GdLuO$_{3}$ in R3c was studied in DFT (r2SCAN), where its bulk modulus equals 149 GPa.
Within r2SCAN+rVV10, Pb4LaAgSe6 in I41/amd is found to have a net moment of 0.0 μB/atom.
Within DFT (r2SCAN), Al$_{2}$TeO$_{6}$ in P$\bar{3}$1m is found to have a volume of 9 Å³/atom.
A (21$\bar{3}$1) slab of trifluoramine (NF$_{3}$) in R3m was studied in DFT (r2SCAN), where its surface energy equals 0.0 J/m2.
Within DFT (r2SCAN), LiAl4O5(OH)3 in Pm is found to have a density of 3.35 g/cm³, an energy above competing phases of 40 meV/atom and a cohesive energy of 5.43 eV/atom.
GeAsH in P3m1 was studied in r2SCAN+rVV10 with independent particles and HSE06's gap, at long wavelengths, where its long-wave birefringence by independent particles equals 0.568 and its long-wave refractive index by independent particles equals 2.73.
Within DFT (r2SCAN), Ti$_{2}$Nb$_{2}$In in P4/nmm is found to have an energy of formation of -0.1 eV/atom.
Within r2SCAN+U, a (01$\bar{1}$2) slab of Cu$_{2}$Ta$_{4}$O$_{11}$ in R$\bar{3}$c is found to have a surface energy of 0.8 J/m2.
A (100) slab of Ta$_{2}$VRe$_{2}$ in Cmcm was studied in DFT (r2SCAN), where its surface energy equals 3.3 J/m2.
AlSnF$_{5}$ in P2$_{1}$2$_{1}$2$_{1}$ was studied in r2SCAN0, where its energy of formation equals -3.3 eV/atom.
Within strained cells' stresses (r2SCAN+rVV10), gallium sesquitelluride (Ga$_{2}$Te$_{3}$) in I$\bar{4}$2d (temperature: 600, bands: hse06, carriers: holes, doping: 19) is found to have a longitudinal modulus, as AMSET was given it of 63 GPa.
A (310) slab of BeCr$_{2}$S$_{4}$ in Fd$\bar{3}$m was studied in DFT (r2SCAN), where its surface energy equals 1.0 J/m2.
LiMgAlF$_{6}$ in P$\bar{3}$1c (temperature: 300) was studied in DFT (r2SCAN), where its lattice thermal conductivity in its best direction at 300 K by the Boltzmann equation in r2SCAN equals 7.57 W/(m K), its mean lattice thermal conductivity with one isotope of each element at 300 K by the Boltzmann equation in r2SCAN equals 7.51 W/(m K), its share of the heat-carrying phonons' scattering that is by four-phonon collisions at 300 K by the Boltzmann equation in r2SCAN equals 6.0 %, its free path beyond which half of the heat is carried at 300 K by the Boltzmann equation in r2SCAN equals 17.9 nm, its lattice thermal conductivity along a at 300 K by the Boltzmann equation in r2SCAN equals 7.43 W/(m K) and its lattice thermal conductivity along b at 300 K by the Boltzmann equation in r2SCAN equals 7.43 W/(m K).
Li3MgHf8Zr4N16 in C2/m was studied in DFT (r2SCAN), where its net moment equals 0.0 μB/atom.
LiZn$_{3}$AlO$_{8}$H$_{8}$Br$_{4}$Cl$_{2}$ in P1 was studied in r2SCAN+rVV10 with independent particles and HSE06's gap, where absorption reaches 1 per μm (remark: by direct transitions alone, 0.51 eV above the indirect gap), where its photon energy at which absorption reaches 1 per μm equals 3.21 eV.
Within r2SCAN with the gap of HSE06, with independent particles, mullite-type Bi$_{2}$Ga$_{2}$Al$_{2}$O$_{9}$ (gap: HSE06, wavelength: 193, period: 100, width: 30, height: 150) is found to have a film's refractive index n at 193 nm of 2.53 and a film's extinction coefficient k at 193 nm of 0.88.